optB88-vdW on rev-vdW-DF2 geometries predicts that an ordered monolayer of the phosphonic acid C18H39O3P (R-PO(OH)2 → RPO3H* + ½ H2, R = octadecyl) on adsorbate-free Cu(111) surface (5.21 molecules per nm², 2 per cell) (remark: not checked against measurements; noisy by about 0.05 eV) has a work function of the uncoated surface of 5.10 eV.

optB88-vdW on rev-vdW-DF2 geometries predicts that an ordered monolayer of the amine C4H11N (R-NH2 → RNH2*, R = butyl) on adsorbate-free Mo(110) surface (4.09 molecules per nm², 2 per cell) (remark: not checked against measurements; noisy by about 0.05 eV) has a work function of the uncoated surface of 4.85 eV.